First-principles data

crystal & space group & system & method & remark & result \\
\hline
β-Si3N4(0001) with 6.0 F and 6.0 NH per nm² & - & surface N atom (bonded to 2 Si, and to F of the adsorbate; 2.8 Å below the adsorbate-free surface's top heavy atom) beside reacted F2 (split into F (on N) and F (on Si)), 0.67 nm⁻² coverage & r2SCAN ΔSCF on r2SCAN+rVV10 geometries & its lab check passed, but had no case like this; other products may be lower; less sure, as electrons probably drifted into a level that the hole pulls down & N 1s core-level binding energy (CLBE, from the surface's pre-adsorption vacuum level, aligned to one measured peak) 404.73 eV; nitrogen 1s core-electron binding energy shift (ΔCEBE) from the same level in the substrate 2.02 eV; final-state (screening) contribution to the N 1s binding energy shift from the substrate line -0.22 eV \\
a-Si2N2O (NH2: 1.7 nm⁻², OH: 3.4 nm⁻², NH: 3.4 nm⁻²) & - & reaction N-H* + PCl3 → N-PCl2* + HCl, lateral cell area 1.18 nm², under 10 Pa of gas & transition-state theory on HSE06-D3(BJ)//r2SCAN+rVV10 & not checked against measurements; its edge-sharing tetrahedra may be unusually reactive; one patch of a glass that a learned potential made; the adsorbed by-product has given its proton to another atom; the slab has a lower form & Arrhenius activation energy for product desorption into the gas phase at 250 °C 0.61 eV; log10 of the desorption rate constant of the gaseous product in s⁻¹ at 250 °C 10.6 \\
elementary step H2* → 2H* on Ru(10-15) in the presence of 5.9 C2H5* per nm² & - & supercell area of 1.35 nm² & rev-vdW-DF2 & this method missed its lab check on clean surfaces' barriers; the barrier may be too high, as the path starts above the reactants' lowest state; counts from the reactant's rearranged layer; the top may be too high, as its layer is in a higher form than the reactant's; the search may have missed a lower arrangement of the layer & E_TS relative to the gas-phase reactant 0.34 eV; change in apparent activation energy relative to the clean surface, both measured from the gas phase 0.84 eV \\
cerium-doped Hf0.5Zr0.5O2, monoclinic P21/c polymorph, 6.25% cation-site doping & - & in-plane lattice fixed to the polar phase's (001) plane at +3% biaxial strain, most stable orientation of this phase, one Hf15Zr15Ce2O64 special quasirandom structure & DFT-PBEsol & not checked against measurements & min(a_pc, b_pc, c_pc) 5.115 angstrom; middle pseudocubic lattice parameter 5.213 angstrom; longest pseudocubic lattice constant 5.418 angstrom \\
gaseous Mo(C9H14Si)(CO)3 (C9H14Si has SMILES C[Si](C)(C)c1ccccc1) & - & from the crystal with space group P-1, 2 formula units per primitive cell & rev-vdW-DF2 & - & total dipole moment 6.33 D; d_avg(Mo–C) 2.232 angstrom \\
m-zirconia & - & (Si_Zr–H_i) defect complex, q = -1, point group C1 & PBEsol at r2SCAN's lattice & - & d(Si–H) at the defect 1.427 angstrom \\
P42/nmc tetragonal Hf0.5Zr0.5O2, Al on 6.25% of cation sites, compensating O vacancies on 1.56% of O sites & - & in-plane lattice fixed to the polar phase's (001) plane at -1% biaxial strain, most stable orientation of this phase, one Hf15Zr15Al2O63 special quasirandom structure & DFT (LDA) & not checked against measurements & min(a_pc, b_pc, c_pc) 4.928 angstrom; middle pseudocubic lattice parameter 5.022 angstrom; longest pseudocubic lattice constant 5.127 angstrom \\
Zr5Sb4 & P63/mcm & relaxed using the r2SCAN functional & DFT-r2SCAN & - & ρ₀λ product along a (constant mean free path approximation) 26.1 ×10⁻¹⁶ Ω m²; (ρ₀λ)_c, constant mean free path 12.4 ×10⁻¹⁶ Ω m²; ρλ product (constant mean free path, from the direction-averaged conductivity) 19.1 ×10⁻¹⁶ Ω m² \\